Computed values

beta-silicon nitride, interstitial nitrogen, charge +2, spin 1/2, about Cs symmetry, nucleus: Si with 4 N at 1.67 to 1.74 Å, 1.74 Å from the atom with the most spin by DD-PBE0 on HSE06 geometries (remark: the isotropic part lacks core polarization) -> Si-29 contact hyperfine constant 5.23 MHz, axial spin-dipolar term b of the ²⁹Si A-tensor (A∥ = a$_{iso}$ + 2b) -0.86 MHz
Si (silicon), platinum–arsenic defect pair (Pt$_{\mathrm{Si}}$–As$_{\mathrm{Si}}$), charge -1, spin 1, about C3v symmetry, nucleus: Si with 3 Si at 2.34 to 2.36 Å and 1 As at 2.37 Å, 3.88 Å from the atom with the most spin, mean of 3 alike by PBEsol on HSE06 geometries (remark: the ground state is unsure; sensitive to the k-mesh; rough, as it's sensitive to the k-mesh; the isotropic part lacks core polarization) -> Si-29 contact hyperfine constant -3.79 MHz, axial spin-dipolar term b of the ²⁹Si A-tensor (A∥ = a$_{iso}$ + 2b) -0.67 MHz